Computed values

[DFT (PBE)] (110) tetragonal TiTaC2 surface (space group P4/mmm), 6.6 Å film: work function = 3.65 eV
[DFT (PBE)] Ca2N, thin film exposing the (11-20) face, about 9 Å thick: work function = 2.35 eV
[DFT (PBEsol)] C40 CrSi2 (space group P6222), (0001) surface, 4.2 Å film (remark: doubtful): work function = 4.51 eV; vs measured: CrSi2 (P6222): work function = 3.78 eV
[DFT (PBEsol)] (001) orthorhombic W2MoSi6 surface (space group C222), 6.6 Å film: work function = 4.43 eV